crystal, symmetry, system, method, computed energy band gap [eV]
AsBiPd(001), P2_13, film thickness 9.5 Å, r2SCAN+SOC, 0.0
MgRh2Zn2, -, "(100) film, about 14 Å thick (on the ordered crystal's own axes)", DFT-HSE06, 0.0
AsGa2In2N3(010), Cm, film thickness 3.4 Å, DFT-HSE06, 2.7
Mo4Nb(110), I4/m, film thickness 15.0 Å, DFT-HSE06, 0.0